Compound & Space group & System & Functional & Remark & Result \\
\hline
PdZr$_{2}$Si$_{2}$ & #127 & - & SevenNet-l3i5 (machine-learned potential) & - & formation energy -0.94 eV atom⁻¹ \\
ordered Ga$_{0.5}$In$_{1.5}$NSb & #6 & uniaxially strained by -1.2% along [001] & PBEsol & - & energy relative to the unstrained structure 0.887 meV per atom; uniaxial stress σ (positive in tension) -1.082 GPa \\
PtSnTiSe$_{6}$ & #156 & uniaxially strained by +2% along [1$\bar{1}$00] & HSE06+D3(BJ) & doubtful & calculated energy gap 0.29 eV \\
Sr$_{4}$PBr$_{5}$ & #12 & - & PBEsol & - & hole effective mass (harmonic mean over directions) 0.808 mₑ; Hill-averaged shear modulus G$_{H}$ 10.33 GPa; modulus of elasticity (Hill average) 25.95 GPa; polycrystalline Poisson's ratio ν (Hill average) 0.257; longitudinal sound velocity v$_{l}$ (polycrystalline) 2.904 km s⁻¹ \\
VPd7 & Fm-3m & - & MACE-MPA-0 (machine-learned potential) & without LO-TO splitting & highest phonon wavenumber at q = 0 (without LO–TO splitting) 228 cm⁻¹ \\
Ni$_{2}$FeTa & #123 & - & HSE06 & doubtful: it includes the strain energy of another functional's geometry & formation energy -0.01 eV atom⁻¹ \\
Bi$_{3}$PtNi & #11 & uniaxially strained by -0.75% along [001] & LDA & - & average DOS within approximately ±0.2 eV of the Fermi level 0.524 states/eV per atom \\
Mn$_{6}$Mo$_{3}$CrV$_{2}$ & #107 & under an applied pressure of 6 GPa & r2SCAN & - & cell volume per atom 12.0 Å³/atom \\
NiCu & Pm-3m & - & PBEsol & doubtful: the cell is unstable against strain in DFT & incompressibility 194 GPa \\
MnBr$_{2}$ & #12 & - & rVV10 & - & cell volume per atom 26.7 Å³/atom \\
SnCdN$_{2}$ & #141 & - & r2SCAN & - & cell volume per atom 13.0 Å³/atom \\
AsF$_{3}$ & #225 & - & r2SCAN & - & cell volume per atom 9.7 Å³/atom \\